Calculated properties

Calculations on LiIn2AsTeSe (space group P-4m2, tetragonal) with DFT-HSE06 yield a theoretical band gap of 1.1 eV.
Calculations on Rb2Zn3S4 (space group Ibam) with r²SCAN+rVV10 yield a net magnetic moment of 0.0 μB per atom.
With r²SCAN+rVV10, we obtain for ZrW2N4 (space group Pnnm, orthorhombic) a bulk modulus of 278 GPa.
With DFT-HSE06, we obtain for Li6Zn3N4 (space group P-3m1, trigonal) a theoretical band gap of 1.5 eV.